DFT results

## hydroxylated α-cristobalite SiO₂(101) with 4.9 single silanols per nm², reaction O-AlMe(OiPr)* + H2O + H2O → O-Al(OH)(OiPr)* + CH4 + H2O (co-reactant's ligand exchange; following O-H* + AlMe2(OiPr) → O-AlMe(OiPr)* + CH4; the grafted Al is bonded to one O and one OH of the surface), 1.63 nm² supercell
transition-state theory on rev-vdW-DF2//r²SCAN+rVV10 results
remark: r2SCAN+rVV10 missed its lab check on barriers
common logarithm of the rate constant in s⁻¹ for the adsorbed reactant to cross the barrier at 100 °C: -1.3
common logarithm of the rate constant in s⁻¹ for the adsorbed reactant to cross the barrier at 200 °C: 1.5
common logarithm of the rate constant in s⁻¹ for the adsorbed reactant to cross the barrier at 300 °C: 3.4
common logarithm of the rate constant in s⁻¹ for the adsorbed reactant to cross the barrier at 400 °C: 4.6

## adsorbate-free Si(001)-(2×1), reaction Si3H8(g) → SiH(SiH3)2* + H* (dissociative adsorption) at neighbouring atoms of two dimers in one row (bare Si and bare Si), 2.36 nm² supercell
transition-state theory on rev-vdW-DF2//r²SCAN+rVV10 results
remark: r2SCAN+rVV10 missed its lab check on barriers; a barrierless path may exist; a state with two lone dangling bonds may have a lower, spin-polarized form
common logarithm of the rate constant in s⁻¹ for the adsorbed reactant to cross the barrier at 800 °C: 10.9
common logarithm of the rate constant in s⁻¹ for the adsorbed reactant to cross the barrier at 1000 °C: 11.2

## clean Mo(110), reaction C5H5* → C5H4* + H* (ligand's decomposition on a metal; following CpH → C5H5* + H), 1.12 nm² supercell
transition-state theory on r²SCAN+rVV10 results
decadic logarithm of the kinetic constant for passing over the barrier, k in s⁻¹, at 100 °C: 3.2
decadic logarithm of the kinetic constant for passing over the barrier, k in s⁻¹, at 200 °C: 5.4
decadic logarithm of the kinetic constant for passing over the barrier, k in s⁻¹, at 300 °C: 6.8
decadic logarithm of the kinetic constant for passing over the barrier, k in s⁻¹, at 400 °C: 7.8

## otherwise clean Ge₀.₈₇₅Sn₀.₁₂₅(001)-2×1 with its in-plane lattice constant fixed to that of Ge (strain −1.9%), reaction H* + H* → H2(g) (recombinative desorption) at the two atoms of one dimer (Ge-H and Ge-H), 2.56 nm² supercell
transition-state theory on rev-vdW-DF2//r²SCAN+rVV10 results
remark: r2SCAN+rVV10 missed its lab check on barriers; a higher saddle may lie on the way; one random arrangement of the alloy; other bonds change too; the surface rearranged as it relaxed
decadic logarithm of the kinetic constant for passing over the barrier, k in s⁻¹, at 300 °C: -0.3
decadic logarithm of the kinetic constant for passing over the barrier, k in s⁻¹, at 400 °C: 1.8
decadic logarithm of the kinetic constant for passing over the barrier, k in s⁻¹, at 500 °C: 3.3

## AlN(10-10), with one F on each top Al and one H on each top N, etch step *AlF + *N + HF(g) + H2O(g) → *AlF-F + *N-H + H2O(g) (HF splitting its H-F bond over AlF and N, with H2O as the proton's relay), 0.93 nm² cell
transition-state theory on rev-vdW-DF2//r²SCAN+rVV10 results
remark: not checked against measurements; the products lie above the transition state
log10 of the rate constant in s⁻¹ for passage from the adsorbed state through the TS at 25 °C: -27.0
log10 of the rate constant in s⁻¹ for passage from the adsorbed state through the TS at 250 °C: -11.0
log10 of the rate constant in s⁻¹ for passage from the adsorbed state through the TS at 600 °C: -2.4

## otherwise H-covered Si(001)-2×1, reaction SiH3CH3(g) → SiH3* + CH3* (dissociative adsorption) at the two atoms of one dimer (bare Ge and bare Ge), 2.36 nm² cell
transition-state theory on r²SCAN+rVV10 results
remark: this method missed its lab check on barriers
common logarithm of the rate constant in s⁻¹ for the adsorbed reactant to cross the barrier at 800 °C: 5.3
common logarithm of the rate constant in s⁻¹ for the adsorbed reactant to cross the barrier at 1000 °C: 6.4

## Ag(111) with 0.9×10¹⁴ cm⁻² Cl adsorbed on the terrace, etch step *Ag + *Cl → AgCl(g) (the Ag is an adatom, and takes Cl from the terrace), 1.15 nm² supercell
transition-state theory on rev-vdW-DF2//r²SCAN+rVV10 results
remark: not checked against measurements; the products lie above the transition state; the saddle may be that of another motion
decimal logarithm of the rate constant for surmounting the barrier (s⁻¹) at T = 25 °C: 11.1
decimal logarithm of the rate constant for surmounting the barrier (s⁻¹) at T = 250 °C: 11.6
decimal logarithm of the rate constant for surmounting the barrier (s⁻¹) at T = 600 °C: 11.9

## clean Si(001)-(2×1) with one subsurface Ga atom just below the reaction site, reaction Si2H6(g) → Si2H5* + H* (dissociative adsorption) at the two atoms of one dimer (bare Si and bare Si), 2.36 nm² supercell
transition-state theory on r²SCAN+rVV10 results
remark: this method missed its lab check on barriers
common logarithm of the rate constant in s⁻¹ for the adsorbed reactant to cross the barrier at 800 °C: 11.6
common logarithm of the rate constant in s⁻¹ for the adsorbed reactant to cross the barrier at 1000 °C: 11.7

## clean (110) face of InP, reaction Ga (adatom) + In (top layer) → Ga (top layer) + In (adatom) (an adatom's exchange into the top layer), 1.47 nm² supercell
transition-state theory on HSE06-D3(BJ)//r²SCAN+rVV10 results
remark: not checked against measurements
decadic logarithm of the kinetic constant for passing over the barrier, k in s⁻¹, at 400 °C: 3.9
decadic logarithm of the kinetic constant for passing over the barrier, k in s⁻¹, at 550 °C: 5.4
decadic logarithm of the kinetic constant for passing over the barrier, k in s⁻¹, at 700 °C: 6.5

## clean strained-Ge (001) surface (2×1, −3.0% in-plane strain), reaction BH3(g) → BH2* + H* (dissociative adsorption) at the two atoms of one dimer (bare Ge and bare Ge), 2.41 nm² supercell
transition-state theory on r²SCAN+rVV10 results
remark: this method missed its lab check on barriers
common logarithm of the rate constant in s⁻¹ for the adsorbed reactant to cross the barrier at 300 °C: 12.1
common logarithm of the rate constant in s⁻¹ for the adsorbed reactant to cross the barrier at 400 °C: 12.2

## fluorine-passivated α-Al₂O₃(0001) with 15.3 fluorine atoms per nm², ligand transfer F* + SiHCl(CH3)2 → Cl* + SiHF(CH3)2, which hands Cl to a top Al atom (originally bonded to 3 O and 3 F), 1.37 nm² supercell
transition-state theory on rev-vdW-DF2//r²SCAN+rVV10 results
remark: r2SCAN+rVV10 missed its lab check on barriers; a surface atom is also pulled from its site
lg(k/s⁻¹) at 150 °C, reactant already adsorbed: -19.7
lg(k/s⁻¹) at 250 °C, reactant already adsorbed: -13.5
lg(k/s⁻¹) at 350 °C, reactant already adsorbed: -9.2

## H-passivated GaN(0001), except at the reaction site, reaction C2H5* + H* → C2H6(g) (recombinative desorption) at two neighbouring top atoms (Ga-C2H5 and Ga-H), 75% H coverage of the top-layer atoms, lateral cell area 1.05 nm²
transition-state theory on RPBE//r²SCAN+rVV10 results
remark: r2SCAN+rVV10 missed its lab check on barriers
decadic logarithm of the kinetic constant for passing over the barrier, k in s⁻¹, at 700 °C: 2.4
decadic logarithm of the kinetic constant for passing over the barrier, k in s⁻¹, at 900 °C: 4.3
decadic logarithm of the kinetic constant for passing over the barrier, k in s⁻¹, at 1100 °C: 5.6

## W(110) with 0.9×10¹⁴ cm⁻² F adsorbed on the terrace, etch step *WF + *F → WF2(g) (the W is an adatom, and takes F from the terrace), 1.13 nm² supercell
transition-state theory on rev-vdW-DF2//r²SCAN+rVV10 results
remark: not checked against measurements; the products lie above the transition state
decimal logarithm of the rate constant for surmounting the barrier (s⁻¹) at T = 25 °C: 4.5
decimal logarithm of the rate constant for surmounting the barrier (s⁻¹) at T = 250 °C: 8.0
decimal logarithm of the rate constant for surmounting the barrier (s⁻¹) at T = 600 °C: 9.9

## β-Si₃N₄(101̄0) substrate with reactive-site densities of 4.5 NH₂/nm² and 4.5 NH/nm², reaction N-H* + HfCl4 → N-HfCl3* + HCl (first ligand exchange), 1.32 nm² supercell
transition-state theory on HSE06-D3(BJ)//r²SCAN+rVV10 results
remark: r2SCAN+rVV10 missed its lab check on barriers; the products lie above the transition state
common logarithm of the rate constant in s⁻¹ for the adsorbed reactant to cross the barrier at 100 °C: 6.4
common logarithm of the rate constant in s⁻¹ for the adsorbed reactant to cross the barrier at 200 °C: 7.6
common logarithm of the rate constant in s⁻¹ for the adsorbed reactant to cross the barrier at 300 °C: 8.5
common logarithm of the rate constant in s⁻¹ for the adsorbed reactant to cross the barrier at 400 °C: 9.0

## otherwise clean Si(001)-2×1 with one P atom occupying the closest equivalent top site that is not bonded to the site, reaction H* + H* → H2(g) (recombinative desorption) at the two atoms of one dimer (Si-H and Si-H), 2.36 nm² supercell
transition-state theory on r²SCAN+rVV10 results
remark: this method missed its lab check on barriers
decadic logarithm of the kinetic constant for passing over the barrier, k in s⁻¹, at 400 °C: -5.3
decadic logarithm of the kinetic constant for passing over the barrier, k in s⁻¹, at 600 °C: -1.0
decadic logarithm of the kinetic constant for passing over the barrier, k in s⁻¹, at 800 °C: 1.7
decadic logarithm of the kinetic constant for passing over the barrier, k in s⁻¹, at 1000 °C: 3.6

## hydroxylated monoclinic-phase ZrO₂ (1̄11), bridging OH site density 4.5 per nm², reaction O-Zr(C5H5)(NMe2)2* → O-Zr(C5H5)(NMeCH2)* + HNMe2 (hydrogen transfer between ligands; following O-H* + ZrCp(NMe2)3 → O-Zr(C5H5)(NMe2)2* + HNMe2; the grafted Zr is bonded to two O of the surface), 1.33 nm² supercell
transition-state theory on ωB97M-V//r²SCAN+rVV10 results
remark: not checked against measurements; the products lie above the transition state
decadic logarithm of the kinetic constant for passing over the barrier, k in s⁻¹, at 100 °C: -15.8
decadic logarithm of the kinetic constant for passing over the barrier, k in s⁻¹, at 200 °C: -9.7
decadic logarithm of the kinetic constant for passing over the barrier, k in s⁻¹, at 300 °C: -5.7
decadic logarithm of the kinetic constant for passing over the barrier, k in s⁻¹, at 400 °C: -2.9